Computed values

amorphous Al36B25Si22Ge17 oxide | r2SCAN+rVV10 (remark: a learned potential made the glass) | longitudinal acoustic (LA) sound velocity vLA: 5.28 km s⁻¹ | transverse sound speed cT: 2.97 km s⁻¹
amorphous Si₀.₅₆Al₀.₂₃B₀.₂₁O₀.₈₉N₀.₅₉ | r2SCAN+rVV10 (remark: a learned potential made the glass) | longitudinal acoustic (LA) sound velocity vLA: 8.07 km s⁻¹ | transverse sound speed cT: 4.67 km s⁻¹
amorphous Si₀.₇₂B₀.₂₈O₀.₇₃N₀.₇₆ | r2SCAN+rVV10 (remark: a learned potential made the glass) | longitudinal acoustic (LA) sound velocity vLA: 8.06 km s⁻¹ | transverse sound speed cT: 4.57 km s⁻¹
amorphous Al37Si34B29 oxynitride with 24% N | r2SCAN+rVV10 (remark: a learned potential made the glass) | longitudinal acoustic (LA) sound velocity vLA: 7.46 km s⁻¹ | transverse sound speed cT: 4.20 km s⁻¹
amorphous B57Mg19Al18Si6 oxide | r2SCAN+rVV10 (remark: a learned potential made the glass) | longitudinal acoustic (LA) sound velocity vLA: 5.70 km s⁻¹ | transverse sound speed cT: 3.20 km s⁻¹
amorphous Al52B48 oxynitride with 49% N | r2SCAN+rVV10 (remark: a learned potential made the glass) | longitudinal acoustic (LA) sound velocity vLA: 8.23 km s⁻¹ | transverse sound speed cT: 4.51 km s⁻¹
amorphous Si50Ca27B14Y9 oxynitride with 39% N | r2SCAN+rVV10 (remark: a learned potential made the glass) | longitudinal acoustic (LA) sound velocity vLA: 6.51 km s⁻¹ | transverse sound speed cT: 3.55 km s⁻¹
amorphous Si₀.₅₉B₀.₄₁O₀.₆₈N₀.₇₄ | r2SCAN+rVV10 (remark: a learned potential made the glass; the cells have voids) | longitudinal acoustic (LA) sound velocity vLA: 7.81 km s⁻¹ | transverse sound speed cT: 4.44 km s⁻¹
amorphous B45Zn22Al17Ca16 oxide | r2SCAN+rVV10 (remark: a learned potential made the glass) | longitudinal acoustic (LA) sound velocity vLA: 5.56 km s⁻¹ | transverse sound speed cT: 2.90 km s⁻¹
amorphous SiO₂-BaO-GeO₂-B₂O₃ (32.1 mol% BaO, 11.4 mol% GeO₂ and 3.6 mol% B₂O₃, balance SiO₂) | r2SCAN+rVV10 (remark: a learned potential made the glass) | longitudinal acoustic (LA) sound velocity vLA: 4.38 km s⁻¹ | transverse sound speed cT: 2.41 km s⁻¹
amorphous Si₀.₇₈B₀.₂₂O₁.₃₅N₀.₃₆ | r2SCAN+rVV10 (remark: a learned potential made the glass; the cells have voids) | longitudinal acoustic (LA) sound velocity vLA: 6.53 km s⁻¹ | transverse sound speed cT: 3.83 km s⁻¹
amorphous B₂O₃/MgO-doped SiO₂ (12.4 mol% B₂O₃ and 11.2 mol% MgO) | r2SCAN+rVV10 (remark: a learned potential made the glass; the cells have voids) | longitudinal acoustic (LA) sound velocity vLA: 5.24 km s⁻¹ | transverse sound speed cT: 3.19 km s⁻¹
amorphous B₀.₅Si₀.₅O₁.₆₂N₀.₀₉ | r2SCAN+rVV10 (remark: a learned potential made the glass) | longitudinal acoustic (LA) sound velocity vLA: 4.84 km s⁻¹ | transverse sound speed cT: 2.88 km s⁻¹
amorphous Si₀.₆₈B₀.₂₂Mg₀.₁O₀.₄₄N₀.₉ | r2SCAN+rVV10 (remark: a learned potential made the glass) | longitudinal acoustic (LA) sound velocity vLA: 8.65 km s⁻¹ | transverse sound speed cT: 5.03 km s⁻¹
amorphous SiO₂-B₂O₃ (28.2 mol% B₂O₃, balance SiO₂) | r2SCAN+rVV10 (remark: a learned potential made the glass; the cells have voids) | longitudinal acoustic (LA) sound velocity vLA: 4.84 km s⁻¹ | transverse sound speed cT: 2.88 km s⁻¹
amorphous Si₀.₆₉B₀.₃₁O₀.₈₃N₀.₆₈ | r2SCAN+rVV10 (remark: a learned potential made the glass) | longitudinal acoustic (LA) sound velocity vLA: 7.50 km s⁻¹ | transverse sound speed cT: 4.39 km s⁻¹
amorphous Si₀.₅₆Al₀.₂₄B₀.₂O₀.₇₃N₀.₇ | r2SCAN+rVV10 (remark: a learned potential made the glass) | longitudinal acoustic (LA) sound velocity vLA: 7.91 km s⁻¹ | transverse sound speed cT: 4.55 km s⁻¹
amorphous Si71B20Al9 oxynitride with 20% N | r2SCAN+rVV10 (remark: a learned potential made the glass) | longitudinal acoustic (LA) sound velocity vLA: 6.64 km s⁻¹ | transverse sound speed cT: 3.84 km s⁻¹